Calculated properties

PaCuKS₃ (space group Cmcm, #63) / r2SCAN shifted to the HSE06 gap / refractive index in the long-wavelength limit 2.27 / high-frequency relative permittivity 5.16 / optical constant n at 589 nm 2.47 / birefringence in the long-wavelength limit 0.246 / Δn at 589 nm 0.406 / direct absorption onset at α = 1 μm⁻¹ 2.16 eV
TbK₂IO₆ (space group Fm3̄m, #225) / r2SCAN shifted to the HSE06 gap (remark: 4f levels left out) / refractive index in the long-wavelength limit 1.81 / high-frequency relative permittivity 3.29 / optical constant n at 589 nm 1.84 / V-number 46 / direct absorption onset at α = 1 μm⁻¹ 5.50 eV / computed E_onset − E_g 1.26 eV